Simulation summary

Crystal & Space group & Case & Theory & Remark & Result \\
\hline
NaCuC2 & P4/mmm & - & HSE06 & - & conduction-band effective mass 0.39 m0 \\
TiTaAl (101̄0) surface & P6₃/mmc, #194 & film 11.8 angstroms in thickness & HSE06 & - & DOS within ~0.2 eV of EF 0.496 states/eV per atom \\
wolframite InTaO₄ & - & Nb-on-In substitution (Nb_{In}), on 1 of 4 sublattice sites & HSE06 & - & energy of substitution -1.06 eV \\
Pd₃PtIn₄ & Im3̄m, #229 & - & PBEsol & - & enthalpy of formation -0.50 eV per atom \\
KNaC₂ (010) surface & Pnma, #62 & film 10.9 angstroms in thickness & r2SCAN & - & EA 0.73 eV \\
Pt₅GaP & P4/mmm, #123 & neutral Pt interstitial (Ptᵢ), 28-atom simulation cell, with respect to the elemental phases & r²SCAN+SOC & doubtful: it includes the strain energy of another functional's geometry & defect formation enthalpy ΔHf 3.00 eV \\
W₂Mo₃S₂Se₈ & - & vanadium-on-Mo substitution (site 3 of 3) in a sheet, on 1 of 6 sublattice sites & HSE06 & - & computed widest gap in the density of states around EF 1.349 eV; computed ε(lowest unoccupied) − ε(highest occupied) 0.201 eV; largest atomic spin magnetic moment 0.749 Bohr magnetons \\
cubic Nb₃Sn & - & Ni-on-Sn substitution (Ni_{Sn}), on 1 of 8 sublattice sites & r2SCAN & - & DOS within ~0.4 eV of EF 1.105 states/eV per atom \\
Pd2Ag2Al & I4/mmm & (110) surface, 8.2 Å film & PBEsol & - & electron work function 4.58 eV \\
TiPdAu & I4mm, #107 & - & r²SCAN+SOC & - & mean atomic volume 15.9 Å3/atom \\
Ti₃Rh₂In₃ & P6̄2m, #189 & neutral In-on-Ti antisite defect (In_{Ti}), 24 atoms per supercell & r2SCAN & - & average outward movement of the atoms coordinating the defect site 0.037 angstrom; greatest distance moved by any host atom 0.062 angstrom \\
Cd₃ZnS₃Te (010) surface & Cm, #8 & film 6.2 angstroms in thickness & HISS & - & EA 3.44 eV \\